{"formula": "MgNi2Si2", "sg": "Cmcm", "xc": "MACE-MPA-0 (machine-learned potential)", "atomic volume [Å^3/atom]": 14}
{"formula": "SnSi5C6", "sg": "R3", "case": "uniaxial [0001] strain of -1%", "xc": "PET-OMAD-S (machine-learned potential)", "strain-induced change in total energy [meV per atom]": 1.585, "applied uniaxial stress (σ > 0 for tension) [GPa]": -4.591}
{"formula": "In", "sg": "P63/mmc", "xc": "DFT (PBEsol)", "electronic density of states near the Fermi level (within about 0.2 eV) [states/eV per atom]": 0.414}
{"formula": "Na5H4F", "sg": "R-3m", "case": "-1% (0001) biaxial strain", "xc": "DFT (PBEsol)", "atomic volume [Å^3/atom]": 13}